## NH3 adsorbed on Rh(111) precovered with 3.0 CH2CHCH2 per nm², 1.01 nm² cell
rev-vdW-DF2 results
d$_{min}$(N–Rh), adsorbate N to surface Rh: 2.14 angstrom
N–H bond length in the adsorbate: 1.02 angstrom